{"compound": "Ti2HfO6", "space_group": "I4/mmm, No. 139", "method": "LDA", "volume [Å3/atom]": 9}
{"compound": "CuK2Sb", "space_group": "Cmcm, No. 63", "system": "-2% biaxial strain in the (001) plane", "method": "TASK", "hole effective mass (harmonic mean over directions) [m_e]": 1.823}